Computed values

rhombohedral ordered Rb0.5Na0.5AlCl4 [R-3, rhombohedral] / r2SCAN+rVV10 / number of 4p electrons per rubidium atom in filled states: 6.0 / normalized first moment of the occupied Rb 4p projected density of states about the VBM: -8.26 eV / number of 3p electrons per aluminum atom in filled states: 1.5 / number of 3p electrons per chlorine atom in filled states: 5.5 / normalized first moment of the occupied Cl 3p projected density of states about the VBM: -1.18 eV
Cu2ZrSn2S5 [C2/m], 119Sn Mössbauer spectrum / r²SCAN / Sn Mössbauer isomer shift with respect to CaSnO3 or SnO2: 3.82 mm/s / QS(Sn): -0.24 mm/s / Vzz(Sn): 2.90 ×10²¹ V/m² / Sn quadrupolar asymmetry parameter ηQ: 0.27
CuIrSiS4 [Imma] / r²SCAN / E_coh with spin-orbit coupling: 4.46 eV atom⁻¹
monoclinic LiCaGdSe3 [C2/m, monoclinic] / r²SCAN / effective mass of electrons along the crystallographic b axis: 0.28 m_0 / electron effective mass me* along the c direction: 0.39 m_0 / electron effective mass perpendicular to the bc plane: 1.2 m_0